Computed values

At the HSE06 level, Co on Hf's site in HfZrO4 (Pc) (polar orthorhombic phase, Hf and Zr in alternate (001) planes, charge +1, spin 1, about C1 symmetry, nucleus: O with 1 Co at 1.94 Å, 1 Hf at 2.07 Å and 1 Zr at 2.20 Å, 1.94 Å from the atom with the most spin) (remark: a lower, rearranged state exists; the ground state is unsure) shows a smallest-magnitude principal value of the ¹⁷O hyperfine tensor of 4.10 MHz, a ¹⁷O A-tensor eigenvalue of intermediate magnitude of -5.04 MHz, an oxygen-17 hyperfine interaction tensor eigenvalue farthest from zero of -23.5 MHz and a core spin-polarisation contribution to A_iso(¹⁷O) of 1.93 MHz.

At the HSE06 level, cadmium incorporated on the aluminum sublattice in sapphire (Al₂O₃) (charge 0, spin 1/2, about C1 symmetry, nucleus: O with 3 Al at 1.81 to 1.92 Å and 1 Cd at 2.05 Å, 2.81 Å from the atom with the most spin) shows a smallest-magnitude principal value of the ¹⁷O hyperfine tensor of 4.51 MHz, a ¹⁷O A-tensor eigenvalue of intermediate magnitude of 4.60 MHz, an oxygen-17 hyperfine interaction tensor eigenvalue farthest from zero of -28.4 MHz and a core spin-polarisation contribution to A_iso(¹⁷O) of 8.94 MHz.

At the HSE06 level, lutetium incorporated on the hafnium sublattice next to interstitial lithium in monoclinic HfO₂ (P2₁/c, monoclinic) (charge +1, spin 1/2, about C1 symmetry, nucleus: O with 3 Hf at 2.06 to 2.14 Å, 2.65 Å from the atom with the most spin) shows a smallest-magnitude principal value of the ¹⁷O hyperfine tensor of 2.99 MHz, a ¹⁷O A-tensor eigenvalue of intermediate magnitude of 3.36 MHz, an oxygen-17 hyperfine interaction tensor eigenvalue farthest from zero of -25.9 MHz and a core spin-polarisation contribution to A_iso(¹⁷O) of 8.13 MHz.